DFT results

r²SCAN gives Ga4Fe3Hf2 in Fmmm an absolute value of the nuclear quadrupole coupling constant of gallium of 29.8 MHz and a highest zero-field quadrupole resonance frequency of the Ga nuclei of 15.8 MHz.
r²SCAN+U gives chromium(II) phosphate in P21/c an electron density-of-states effective mass of 15 m_0, a CB effective density of states at 300 K of 1.4e+21 cm⁻³, a ΔE to next CB (same spin) of 0.00 eV, a hole effective mass m_p* of 20 m_0, a hole DOS effective mass of 13 m_0 and a N_V (300 K) of 1.2e+21 cm⁻³.
r²SCAN gives dhcp gadolinium an average volume of gadolinium atoms by Bader partitioning of 34.4 Å^3.
r²SCAN predicts that Al2Cs3H9 in P63/mmc has a V/N of 18.0 Å^3/atom.
r²SCAN predicts that ZnCuBaGe2 in I-4m2 has a CIELAB lightness of 74, a CIELAB a* of -1, a b* of -3 and a CIELAB chroma C* of 3.
r²SCAN+rVV10 shifted to the HSE06 gap gives PaNaCl5 in C2/c a refractive index at 7° from [001] at a wavelength of 589 nm of 1.64, a refractive index n along [010] at λ = 589 nm of 1.69 and a refractive index nearly perpendicular to (100) at a wavelength of 589 nm of 1.70.
r²SCAN+rVV10 predicts that TlNa2AsBr6 in R3 has an average Bader charge of Na of 0.87 e, an average Bader charge of Tl of 0.69 e, an average Bader charge of As of 1.08 e and an average Bader charge of Br of -0.59 e.
r²SCAN gives K2CuP2O7 in Pnma an energy offset ΔE to the next same-spin valence band of 0.00 eV.
r²SCAN gives LaPd2Ga in Pnma an elastic tensor component C11 of 118 GPa, an elastic tensor component C12 of 89.6 GPa, an elastic tensor component C13 of 80.8 GPa, an elastic tensor component C22 of 168 GPa, an elastic tensor component C23 of 79.2 GPa and an elastic tensor component C33 of 127 GPa.
r²SCAN gives UCu2S4 in Imma a minimum Cu–S interatomic distance of 2.28 Å and a minimum U–S interatomic distance of 2.53 Å.
r²SCAN+rVV10 shifted to the HSE06 gap predicts that CuTl2SbS4 in I-4 has a static refractive index n(0) of 2.93, an ε_∞ of 8.58, a refractive index n (λ = 589 nm) of 3.68, a birefringence Δn at long wavelengths of 0.374, a birefringence value (Δn) at λ = 589 nm of 0.241 and an E_onset (direct absorption, α = 1/μm) of 1.65 eV.
r²SCAN+rVV10 shifted to the HSE06 gap predicts that ZnCs2P2Se6 in P-1 has an E_onset (direct absorption, α = 1/μm) of 3.05 eV, a calculated absorption onset relative to the band gap of 0.17 eV, an E_onset (direct absorption, α = 10/μm) of 3.69 eV, a 589 nm absorption coefficient due to k-conserving transitions of 0.00 per μm and a maximum theoretical PV efficiency for a 0.5-micrometer-thick absorber (direct absorption only) of 4.2 %.